Simulation summary

formula	space group	case	functional	remark	DOS within ~0.4 eV of EF [states/eV per atom]
CsYbS₂	P6₃/mmc	Cl dopant on a S site, 1 in 16	SOGGA	-	0.175
D022 TiAl3	I4/mmm	V substituting for Al (site 2 of 2), 1 in 27	DFT-r2SCAN	-	0.479
MgCu₆Al	P-6m2	neutral Al on the Cu site (site 1 of 2), 24-atom cell	DFT-PBEsol	doubtful	0.323
RhZn₂Al₆	P31m	neutral vacant Al site (4-fold site), 27-atom cell	DFT-r2SCAN	-	0.361